Q: What does HISS give for N_O near the a-HfO$_{2}$/a-InGa$_{3}$Zn$_{2}$O$_{8}$ interface (layer: amorphous InGa$_{3}$Zn$_{2}$O$_{8}$, distance from interface 1: 1.5 Å, bonded atoms: 2 Ga + 1 Hf) (remark: one site in one model; the glass itself may hold the carrier; includes a wider rearrangement of the stack; not converged with the cell's size; the same calculation in HSE06 missed its lab check)?
A: The thermodynamic transition level ε(+1/-1) relative to the valence band maximum of amorphous InGa$_{3}$Zn$_{2}$O$_{8}$ is 3.30 eV.